DFT results

According to r²SCAN shifted to the HSE06 gap, NaAsTeO5 (P-1) has an onset of direct absorption at 1 per μm of 4.81 eV, a calculated onset above band gap of 0.17 eV, an onset of direct absorption at 10 per μm of 5.01 eV, a direct absorption at 589 nm of 0.00 per μm and an efficiency of an ideal solar cell 0.5 μm thick by direct absorption of 0.0 %.
At the r²SCAN+rVV10 shifted to the HSE06 gap level, C14H7N3O6 (P2/c) shows an onset of direct absorption at 1 per μm of 3.50 eV, a calculated onset above band gap of 0.36 eV, an onset of direct absorption at 10 per μm of 4.15 eV, a direct absorption at 589 nm of 0.00 per μm and an efficiency of an ideal solar cell 0.5 μm thick by direct absorption of 1.3 %.
According to r2SCAN, Hf4BN2 (Cmcm) has a volume of 13.6 Å³ per atom.
At the r2SCAN level, Ca3Si9B36C (R3m) shows a distance to the next valence band of 0.27 eV.
According to r²SCAN+U+rVV10 shifted to the HSE06 gap, CsSmMnBr6 (P312) has a refractive index at long wavelengths of 1.74, an electronic permittivity of 3.04, a refractive index at 589 nm of 1.78, a birefringence at long wavelengths of 0.014, a birefringence at 589 nm of 0.017 and a Abbe number of 30.
At the r²SCAN shifted to the HSE06 gap level, InGeF7 (P2_1) shows an onset of direct absorption at 1 per μm of 5.92 eV, a calculated onset above band gap of 0.17 eV, an onset of direct absorption at 10 per μm of 7.26 eV, a direct absorption at 589 nm of 0.00 per μm and an efficiency of an ideal solar cell 0.5 μm thick by direct absorption of 0.0 %.
According to r2SCAN, Pd7InSi2 (I4/mmm) has a volume of 15.5 Å³ per atom.
According to r2SCAN, LaWBO6 (P2_1) has a mean Bader charge (La) of 2.32 e, a mean Bader charge (W) of 3.02 e, a mean Bader charge (B) of 2.43 e and a mean Bader charge (O) of -1.30 e.
According to r²SCAN+rVV10, Ba4Sb2SiSe11 (Cmc2_1) has a field gradient Vzz (Si) of -0.77 ×10²¹ V/m² and a field gradient's asymmetry (Si) of 0.42.
At the r2SCAN level, Ti2O(PO4)2 (C2/m) shows a hole mass (along b) of 1.4 m_e, a hole mass (at 12° from the normal to the bc plane) of 7.0 m_e and a hole mass (at 12° from c) of 11 m_e.
At the r2SCAN level, NiPdTe3 (Pm) shows a mean Bader charge (Ni) of 0.08 e, a mean Bader charge (Pd) of -0.17 e and a mean Bader charge (Te) of 0.03 e.
At the r2SCAN level, Zr3Cu2Zn (Fd-3m) (remark: metallic, and in good metals electrons carry most of the heat) shows an electronic thermal conductivity by Wiedemann Franz at 300 K of 3.0 W/(m K), a bulk over shear modulus of 3.07, a longitudinal sound speed of 4.78 km/s, a transverse sound speed of 2.28 km/s, a mean sound speed of 2.56 km/s, a Debye temperature of 295 K and a minimum lattice thermal conductivity of 0.78 W/(m K).